Calculated properties

crystal & case & method & remark & infrared intensity I$_{⊥}$ (per cell, field perpendicular to the surface plane) [km/mol] \\
\hline
α-cristobalite SiO2(101) with 4.9 single silanols per nm² & band of the symmetric C-H stretch of CH3 bonded to C (2 modes per cell) at the reacting site after the step O-HfCl3* + iPrOH → O-HfCl2(OiPr)* + HCl (earlier: HfCl4 binds at O-H and loses Cl as HCl), 1.6 nm² cell & PBEsol & not checked against measurements; another conformer than in r2SCAN+rVV10; the product may have lower forms & 1.9 \\